DFT results

Task: estimate the r2SCAN result for MnNb2Se4 (C2/m, No. 12) (spins antiparallel between neighbouring (110) planes).
Answer: total magnetic moment per atom 0.00 μB/atom

Q: What does HSE06 give for F4MnZn (Pnc2, No. 30) (remark: not the ground state)?
A: The total magnetic moment per atom is 0.83 μB/atom.

Task: estimate the LDA result for L12 Fe3Ga (Pm-3m) (spins 120° order).
Answer: total magnetic moment per atom 0.00 μB/atom

Q: What does PBEsol+SOC give for B2Fe (P6/mmm, No. 191) (at the lattice parameters of AlB2)?
A: The total magnetic moment per atom is 0.91 μB/atom.

Task: estimate the r²SCAN+D3(BJ) result for Hf2S6V (R-3, No. 148) (biaxially strained by +3% in the (0001) plane).
Answer: total magnetic moment per atom 0.12 μB/atom

Task: estimate the rev-vdW-DF2 result for F2NiPt (R-3m, No. 166).
Answer: total magnetic moment per atom 0.50 μB/atom

Q: What does PBE+U give for Ag2Cu9Eu (P6_3/mmc, No. 194)?
A: The total magnetic moment per atom is 0.59 μB/atom.

Q: What does HSE06+D3(BJ) give for FeCl4 (I-42m)?
A: The total magnetic moment per atom is 0.80 μB/atom.

Task: estimate the PBEsol result for CeFe2Mg3 (P6/mmm, No. 191) (at the lattice parameters of CeFe2Al3) (remark: doubtful).
Answer: total magnetic moment per atom 0.00 μB/atom

Task: estimate the PBEsol result for Sr2RuAlO6 (Fm-3m) (+2% biaxial strain in the (001) plane) (remark: not the ground state).
Answer: total magnetic moment per atom 0.26 μB/atom

Q: What does r²SCAN+rVV10 give for FePS4 (C2/m)?
A: The total magnetic moment per atom is 0.17 μB/atom.

Q: What does HSE06+D3(BJ) give for NdTe3 (Cmcm, No. 63)?
A: The total magnetic moment per atom is 0.75 μB/atom.

Q: What does PBEsol give for GaMn2S8Ti3 (R-3m, No. 166) (remark: not the ground state)?
A: The total magnetic moment per atom is 0.60 μB/atom.

Q: What does HSE06 give for MnTe (P4_2/mnm, No. 136) (remark: not the ground state)?
A: The total magnetic moment per atom is 2.50 μB/atom.

Q: What does WC give for CoCu3Pt2 (Pmmm, No. 47) (+1.5% (001) biaxial strain, out-of-plane dimension fixed)?
A: The total magnetic moment per atom is 0.41 μB/atom.

Task: estimate the PBEsol+SOC result for Co2Fe2Si (R-3m, No. 166) (at the lattice parameters of Fe2Co2Al).
Answer: total magnetic moment per atom 1.44 μB/atom

Q: What does MS0 give for CrS (P6_3/mmc, No. 194) (remark: not the ground state)?
A: The total magnetic moment per atom is 1.75 μB/atom.

Q: What does PBEsol give for Cs2NaVClF5 (I4mm) (spins ferromagnetic)?
A: The total magnetic moment per atom is 0.20 μB/atom.

Task: estimate the OFR2 result for Li7Mn5O12 (P2/m, No. 10) (biaxially strained by -1% in the (100) plane).
Answer: total magnetic moment per atom 0.50 μB/atom

Q: What does PBEsol give for BFe (Pnma, No. 62) (collinear uudd ordering)?
A: The total magnetic moment per atom is 0.00 μB/atom.
Experimentally, BFe (BFe type, Pnma) has a saturation moment per atom of 0.56 μB (bulk magnetic measurements).

Q: What does r2SCAN give for CoInMgZr (F-43m, No. 216) (at the lattice parameters of MgZrIrIn) (remark: doubtful)?
A: The total magnetic moment per atom is 0.03 μB/atom.

Task: estimate the r²SCAN+rVV10 result for Se3TeV2 (R3m, No. 160).
Answer: total magnetic moment per atom 0.33 μB/atom

Q: What does r²SCAN+rVV10 give for C16Co2F24Se8 (P-1, No. 2)?
A: The total magnetic moment per atom is 0.04 μB/atom.

Q: What does SCAN+rVV10 give for Fe7TaZr (Cm, No. 8)?
A: The total magnetic moment per atom is 1.57 μB/atom.

Q: What does rMS-RPBEl give for Mn2PbSiY (I4mm, No. 107) (at the lattice parameters of YMn2GeSi)?
A: The total magnetic moment per atom is 0.74 μB/atom.

Q: What does LDA give for C14H16Cu2N8S4 (P-1, No. 2) (under 1.5 GPa)?
A: The total magnetic moment per atom is 0.05 μB/atom.

Task: estimate the PBEsol+SOC result for Co3NiSi4Ta2 (P-4m2, No. 115) (at the lattice parameters of Hf2Co3NiSi4).
Answer: total magnetic moment per atom 0.08 μB/atom

Task: estimate the PBEsol0 result for MnO6Sr2W (P2_1/c, No. 14) (biaxially strained by +1.6% in the (100) plane) (remark: not the ground state).
Answer: total magnetic moment per atom 0.50 μB/atom

Task: estimate the r2SCAN result for CdO4TiV (Cm, No. 8).
Answer: total magnetic moment per atom 0.43 μB/atom

Q: What does PBEsol give for CoNiPt6 (P4/mmm, No. 123)?
A: The total magnetic moment per atom is 0.50 μB/atom.

Task: estimate the PBEsol result for CeRuFe (Imma).
Answer: total magnetic moment per atom 0.52 μB/atom

Task: estimate the PBEsol result for CuGdSi (P4/nmm, No. 129).
Answer: total magnetic moment per atom 2.41 μB/atom
As measured, CuGdSi (AlB2 type, P6/mmm) has a saturation moment per atom of 2.3 μB.